DFT results

orthorhombic Au<sub>6</sub>Pd<sub>5</sub>Ni (Immm) was studied in r2SCAN meta-GGA, where its formation energy from the elements equals -0.06 eV/atom.
orthorhombic ordered LaIn<sub>0.5</sub>Al<sub>1.5</sub> (Fmmm) was studied in r2SCAN meta-GGA, where its formation energy from the elements equals -0.55 eV/atom.
tetragonal Bi<sub>2</sub>Ni<sub>2</sub>HfMg (I-42d) was studied in r2SCAN shifted to the HSE06 gap, where its n(0) equals 5.14, its electronic contribution to the dielectric constant equals 26.4, its real part of the complex refractive index at 589 nm equals 4.30, its birefringence in the long-wavelength limit equals 0.064, its birefringence at 589 nm equals 0.226 and its absorption threshold for vertical transitions at α = 1 μm⁻¹ equals 0.39 eV.
Within r2SCAN+rVV10, monoclinic Ga<sub>2</sub>TeS<sub>2</sub> (Cc) is found to have a VB1–VB2 splitting of 0.27 eV.
Within r2SCAN+U, inverse spinel nickel gallate (Imma) is found to have an O 2p PDOS per atom integrated over occupied states of 5.0 and an occupied O 2p band center relative to the valence band maximum of -3.17 eV.
monoclinic Ba<sub>2</sub>LuB<sub>2</sub>O<sub>6</sub>Cl (P2<sub>1</sub>/m) was studied in r2SCAN shifted to the HSE06 gap, where its absorption threshold for vertical transitions at α = 1 μm⁻¹ equals 6.40 eV, its computed onset–gap separation (E<sub>onset</sub> − E<sub>gap</sub>) equals 0.58 eV, its absorption threshold for vertical transitions at α = 10 μm⁻¹ equals 7.48 eV, its α<sub>direct</sub> at λ = 589 nm equals 0.00 per μm and its maximum theoretical PV efficiency for a 0.5-micrometer-thick absorber (direct absorption only) equals 0.0 %.
Within r2SCAN meta-GGA, Sr2Eu2SnF10 (I4/mmm) is found to have a transport spin polarization of 24 %.
Within r2SCAN meta-GGA, Ge6 Ho2 Pd1 (#38) is found to have an absorptive part of the interband relative permittivity at 0.5 eV of 63, an absorptive part of the interband relative permittivity at 0.75 eV of 54, an absorptive part of the interband relative permittivity at 1 eV of 44, an absorptive part of the interband relative permittivity at 1.25 eV of 34, an absorptive part of the interband relative permittivity at 1.5 eV of 30 and an absorptive part of the interband relative permittivity at 2 eV of 22.
Within r2SCAN meta-GGA, tetragonal ZnAgSrSi<sub>2</sub> (I-4m2) is found to have an ε′(633 nm) of 4.9 and an imaginary part of the dielectric function at 633 nm of 16.
Within HSE06 hybrid DFT, monoclinic CuAgO<sub>2</sub> (C2/m) is found to have a computed energy gap of 0.89 eV.
LaBiCu2O2Se2 (P4mm) was studied in HSE06 hybrid DFT, where its computed energy gap equals 1.01 eV.
Pt7SnSi2 (I4/mmm) was studied in r2SCAN meta-GGA, where its absorptive part of the interband relative permittivity at 0.5 eV equals 33, its absorptive part of the interband relative permittivity at 0.75 eV equals 43, its absorptive part of the interband relative permittivity at 1 eV equals 32, its absorptive part of the interband relative permittivity at 1.25 eV equals 29, its absorptive part of the interband relative permittivity at 1.5 eV equals 30 and its absorptive part of the interband relative permittivity at 2 eV equals 24.